DFT results

- NaNi3O6 in C2/m: r2SCAN meta-GGA shear modulus 43 GPa, Young's modulus 109 GPa